Simulation summary

rev-vdW-DF2 run on solid Ga(C19H36N3)Cl2 (C19H36N3 has SMILES CC(C)N(C(=NC1CCCCC1)[N-]C1CCCCC1)C(C)C), molecular crystal, space group C2/c, Z = 2 in the primitive cell, hypothetical structure based on the Al analogue finished: density = 1.332 g/cm³, lattice constant along the unique axis = 10.205 Å
HSE06 on r²SCAN geometries run on amorphous In-Ga oxide (In:Ga = 2:1), O atom (bonded to 4 In; 3.86 Å from the defect) at an O vacancy (charge 0; the missing O was bonded to 2 In and 1 Ga; nearest metals In at 1.9 Å, In at 2.1 Å, Ga at 2.2 Å, In at 3.6 Å and In at 3.6 Å) (remark: such values missed their lab check; a learned potential made the glass; it may ionize in a larger cell; the sign means little, as η is near 1) finished: quadrupole coupling C_Q of ¹⁷O = -1.74 MHz
PBEsol on HSE06 geometries run on Si2N2O (Cmc21), C on N's site next to O on N's site, charge +1, spin 1/2, about C1 symmetry, nucleus: O with 2 Si at 1.61 to 1.63 Å, 2.76 Å from the atom with the most spin finished: isotropic ¹⁷O hyperfine coupling a = -16.4 MHz, axial ¹⁷O hyperfine coupling b (A∥ = a + 2b) = -4.04 MHz, quadrupole coupling eQVzz/h of ¹⁷O = -4.81 MHz, net spin on the atom (in its Voronoi cell) = 0.027 electrons
HSE06 on r²SCAN geometries run on amorphous Ga2O3, O atom (bonded to 3 Ga; 3.19 Å from the defect) (the higher in coupling of 2 such) at interstitial H (charge -1; as a hydroxyl; nearest metals Ga at 2.4 Å, Ga at 2.5 Å, Ga at 2.6 Å, Ga at 2.6 Å and Ga at 2.9 Å) (remark: such values missed their lab check; a learned potential made the glass; metals trap two of the electrons; includes a lasting rearrangement of the glass) finished: quadrupole coupling C_Q of ¹⁷O = 4.04 MHz
RPBE//rev-vdW-DF2 run on reaction Co(iPr-amd)2* → Co(iPr-amd)* + iPr-amd* on Co/Si-terminated CoSi2(110), iPr-amd: N,N'-diisopropylacetamidinate (remark: the surface itself rearranges; may be bound too weakly, as this method favours another spin; DFT didn't follow the whole path; further bonds break past the saddle; the reactant is unbound in this method, so this means little) finished: activation barrier from the adsorbed reactant = 0.47 eV
RPBE run on gallium diffusion along the Σ11 (113)[1-10] symmetric tilt grain boundary in face-centered cubic copper (remark: the same calculation in r2SCAN missed its lab check) finished: segregation energy from its most stable site in bulk Cu (negative if bound) = -0.08 eV
RPBE//r²SCAN+rVV10 run on amorphous HfO2 with 6.7 F per nm², ligand transfer F* + Ga(CH3)3 → CH3* + GaF(CH3)2, which hands CH3 to a top Hf atom (originally bonded to 5 F and 1 O), 1.19 nm² cell (remark: r2SCAN+rVV10 missed its lab check on barriers; a higher saddle may lie on the way; a lower path may exist; one patch of a glass that a learned potential made; the barrier may be largely the molecule's release from another site; the saddle may be that of another motion; the surface is metastable, as it has a lower form) finished: activation barrier (from the adsorbed state) = 0.96 eV, transition-state energy (relative to the separated reactants) = 1.23 eV, reverse barrier (from the adsorbed products) = 0.57 eV
DFT (PBEsol) run on hydroxylated (101) face of α-cristobalite SiO2 with 4.9 OH nm⁻² present as single silanols, band of the O-H stretch of weakly hydrogen-bonded OH bonded to Si (one mode per cell) at the reacting site before the step O-SiMe3* + InMe3 → O-InMe2* + SiMe4 (earlier: SiMe3(NMe2) binds at O-H and loses NMe2 as HNMe2), supercell cross-section 1.6 nm² (remark: such values missed their lab check in r2SCAN+rVV10) finished: harmonic wavenumber = 3601 cm-1
DFT (PBEsol) run on wurtzite GaN with Zn on 25% of the cation sites and Ge on 25% of the cation sites, stress-free, one quasi-random Ga24Zn12Ge12N48 cell (remark: not checked against measurements) finished: electromechanical coupling kt² = 1.1 %
hybrid DFT (HSE06) run on an As dangling bond (backed by one As, one Ga and one In) near the interface of Al2O3 on As-terminated In0.5Ga0.5As(001), 1.4 Å into the In0.5Ga0.5As from interface 2, the lower As-terminated (001) face of In0.5Ga0.5As against Al2O3, total charge 0, reaction: among the atoms of As-Cl + H2O, a step that breaks As-Cl, Al-O, Al-O and O-H and forms As-O, O-H, O-Al, Al-Cl and Al-O (remark: one path at one site in one model; an end point may not be fully relaxed; not checked against measurements) finished: energy of the final state relative to the neutral passivated site alone and H2O in the gas = 0.89 eV
DFT (r2SCAN) run on WSi2 (I4/mmm), dissolved Ir, rich limits set by the pure elements or spontaneous vacancies, ignoring other compounds (remark: this method missed its lab check; may not be converged with the cell's size; this route is in doubt) finished: equilibrium activation energy of diffusion by W vacancies, from its most stable site (W-rich) = 9.73 eV, equilibrium activation energy of diffusion by Si vacancies, from its most stable site (W-rich) = 2.98 eV, equilibrium activation energy of diffusion by W vacancies, from its most stable site (Si-rich) = 8.80 eV, equilibrium activation energy of diffusion by Si vacancies, from its most stable site (Si-rich) = 4.85 eV
r²SCAN+rVV10 run on silicon-rich amorphous SiN:H network in which H makes up 13% of the atoms (Si52N56H16 cell), reaction Si-Si + H2 → Si-H + H-Si of one molecule with one Si-Si bond, for cleavage of one 2.26 Å bond chosen for its low TS energy, with attack on Si bound to 3 N and 1 Si, the leaving-group Si joined to 3 N and 1 Si at 96°, 109° and 122° to the cleaved bond (remark: this method missed its lab check on reaction energies; the glass is a bond-switching model) finished: free energy of reaction (each gas at 1 bar, 25 °C) = 0.35 eV, free energy of reaction (each gas at 1 bar, 400 °C) = 0.86 eV, free energy of reaction (each gas at 1 bar, 900 °C) = 1.54 eV
rev-vdW-DF2//r²SCAN+rVV10 run on SnF4(001) slab, reaction Sn* + 4 F* + 4 CH3OH(g) → Sn vacancy + Sn(OCH3)4(g) + 4 HF(g) at a top Sn atom (originally bonded to 6 F), 1.65 nm^2 surface supercell (remark: r2SCAN+rVV10 missed its lab check on which materials etch) finished: overall reaction energy per atom removed = 4.38 eV
LAK on r²SCAN geometries run on amorphous In-Ga-Zn oxide (In:Ga:Zn = 1:4:1), O atom (bonded to 2 In and 2 Zn; 2.97 Å from the defect) at interstitial H (charge -1; as a hydroxyl; nearest metals Ga at 2.4 Å, In at 2.4 Å, Ga at 2.5 Å, Zn at 2.6 Å and Ga at 2.7 Å) (remark: such values missed their lab check; a learned potential made the glass; metals trap two of the electrons, and in HSE06 such forms are almost never as stable as charge +1) finished: quadrupole coupling C_Q of ¹⁷O = 2.33 MHz
RPBE//r²SCAN+rVV10 run on cubic TaN(100), initially unterminated, after 10.4 N/nm² were exchanged for 2 O each, removal of one surface atom as TaO2(g), 0.77 nm^2 surface supercell (remark: not checked against measurements; a rebuilt layer, which a real surface needn't reach; an upper bound; r2SCAN+rVV10's magnetism here may be an artefact; the slab may be too thin; the starting surface has a lower form) finished: removal energy (at the easiest site found, with any ligands taken from the surface) = 4.87 eV
DFT (r2SCAN) run on a-In–Ga–Zn–O with cation ratio In:Ga:Zn = 10:1:1, O atom (bonded to 3 In and 1 Ga; 3.02 Å from the defect) at an O vacancy holding two H (charge +2; as one H on metal and a hydroxyl; the missing O was bonded to 2 Ga and 1 Zn; nearest metals Ga at 1.8 Å, Zn at 1.9 Å, Ga at 2.8 Å, Ga at 3.2 Å and In at 3.5 Å) (remark: not checked against measurements; a learned potential made the glass; without the cell's charged background, about 0.2 eV higher per unit of positive charge; with the core hole its sign may differ) finished: initial-state O 1s binding-energy shift (relative to its element's mean in the defect-free film) = 0.25 eV, initial-state O 1s binding-energy shift (relative to the same atom without the defect) = 0.12 eV